Calculated properties

| Compound | Symmetry | Case | Theory | Density of states within about 0.4 eV of the Fermi energy [states/eV per atom] |
|---|---|---|---|---|
| Ta$_{3}$CN$_{2}$ | P$\bar{6}$m2, No. 187 | S incorporated on the N sublattice (site 1 of 2), substitution level 1/16 | OFR2 | 0.346 |